Simulation summary

At the DFT (r2SCAN) level, Sm-doped polar orthorhombic Hf0.5Zr0.5O2 (Pca2₁) with Sm on 6.25% of cation sites and charge-compensating vacancies on 1.56% of O sites (0 GPa, Hf15Zr15Sm2O63 quasirandom supercell, single configuration) (remark: not checked against measurements) shows an orientationally averaged ε∞ of 4.82.

At the hybrid DFT (HSE06) level, vacancy-compensated Lu-doped Hf0.5Zr0.5O2 (monoclinic, P21/c) with 18.8% Lu on cation sites and 4.69% vacancies on O sites (0 GPa, Hf13Zr13Lu6O61 quasirandom supercell, single configuration) (remark: not checked against measurements; the monoclinic phase is strongly distorted) shows an orientationally averaged ε∞ of 4.19.

At the r2SCAN+rVV10 level, t-phase HfO2 (P42/nmc) with 6.25% Nd (cation-site basis) and 1.56% compensating O vacancies (O-site basis) (0 GPa, Hf30Nd2O63 quasirandom supercell, single configuration) (remark: not checked against measurements; the tetragonal cell is distorted, and is tetragonal only on average) shows an orientationally averaged ε∞ of 4.72.

At the hybrid DFT (HSE06) level, vacancy-compensated Lu-doped HfO2 (monoclinic, P21/c) with 12.5% Lu on cation sites and 3.12% vacancies on O sites (0 GPa, Hf28Lu4O62 quasirandom supercell, single configuration) (remark: not checked against measurements) shows an orientationally averaged ε∞ of 4.14.

According to DFT (LDA), t-phase (P42/nmc) ZrO2 with Gd and Ti dopants on 6.25% and 3.12% of the cation sites and compensating vacancies on 1.56% of the O sublattice (0 GPa, Zr29Gd2TiO63 quasirandom supercell, single configuration) (remark: not checked against measurements) has an orientationally averaged ε∞ of 5.54.

At the DFT (r2SCAN) level, the tetragonal polymorph of Hf0.5Zr0.5O2 (P42/nmc) with tin replacing 6.25% of the host cations (in-plane lattice fixed to the polar phase's (001) plane at 0% biaxial strain, most stable orientation of this phase, one Hf15Zr15Sn2O64 special quasirandom structure) (remark: not checked against measurements) shows an orientationally averaged ε∞ of 4.83.

According to DFT (LDA), monoclinic (P21/c) ZrO2 with Lu on 6.25% of the cation sites and compensating vacancies on 1.56% of the O sites (stress-free, one quasi-random Zr30Lu2O63 cell) (remark: not checked against measurements) has an orientationally averaged ε∞ of 5.21.

At the hybrid DFT (HSE06) level, t-phase ZrO2 (P42/nmc) with 12.5% Er (cation-site basis) and 3.12% compensating O vacancies (O-site basis) (0 GPa, Zr28Er4O62 quasirandom supercell, single configuration) (remark: not checked against measurements) shows an orientationally averaged ε∞ of 4.60.